{"formula": "ordered Cd0.75Hg0.25Te", "sg": "Fmm2, No. 42", "case": "uniaxially strained by +1.5% along [110]", "xc": "PBEsol", "remark": "doubtful: it relaxed to a cell whose proportions differ from the given one's by over 8%", "hole mass (harmonic mean over directions) [m_e]": 0.065, "energy relative to the unstrained cell [meV/atom]": 0.866, "uniaxial stress, positive in tension [GPa]": 0.584}
{"formula": "GeSb2Se4", "case": "ultrathin sheet", "xc": "HSE12s", "remark": "doubtful", "electron affinity [eV]": 4.68}
{"formula": "BCCr4", "sg": "P4/mbm, No. 127", "xc": "PET-OMat-S (machine-learned potential)", "energy of formation [eV/atom]": -0.21}
{"formula": "LaO6Sc3", "sg": "Imm2, No. 44", "xc": "SCAN", "hole mass (harmonic mean over directions) [m_e]": 1.128}